DFT results

| Crystal | System | Theory | Remark | Vertical level above valence band of 4H-SiC (charge +3 to +2) [eV] | Relaxation energy after the vertical transition (charge +3 to +2) [eV] | Mass-weighted displacement ΔQ between the charge states (+3/+2) [amu^½ Å] |
|---|---|---|---|---|---|---|
| vacancy on the Si site near the SiO₂-on-4H-SiC(11̄00) interface | in 4H-SiC at 1.0 Å from interface 1, a (3C, 1O)-coordinated site | HSE06 | one site in one model; the defect moves or rebonds away from this site; includes a wider rearrangement of the stack; not converged with the cell's size; this method missed its lab check | 0.71 | 0.68 | 1.7 |